Simulation summary

Q: What does r²SCAN give for elpasolite Cs2F6NaSc (Fm-3m)?
A: The G is 22 GPa and the Young's modulus E is 55 GPa.

Q: What does r²SCAN+rVV10 give for TlSe-type thallium indium disulfide?
A: The G is 16 GPa and the Young's modulus E is 43 GPa.

Task: estimate the r²SCAN result for PrMnCoSi2 (I-4m2).
Answer: G 84 GPa and Young's modulus E 198 GPa

Q: What does r²SCAN give for monoclinic Ba2GaGeN (P21/m)?
A: The G is 25 GPa and the Young's modulus E is 64 GPa.

Task: estimate the r²SCAN+U result for triclinic Ni5O16P4 (P-1).
Answer: G 43.1 GPa and Young's modulus E 110 GPa

Task: estimate the r²SCAN result for La3Ni2B2N3 (I4/mmm).
Answer: G 72 GPa and Young's modulus E 187 GPa

Task: estimate the r²SCAN result for NaMgF3 (Pnma).
Answer: G 47 GPa and Young's modulus E 117 GPa
In experiments on NaMgF3 (Pnma), the shear modulus is 46.7 GPa (perovskite, 298 K, Voigt-Reuss-Hill average).

Q: What does r²SCAN give for tetragonal ordered AlSb0.5P0.5 (P-4m2)?
A: The G is 40 GPa and the Young's modulus E is 102 GPa.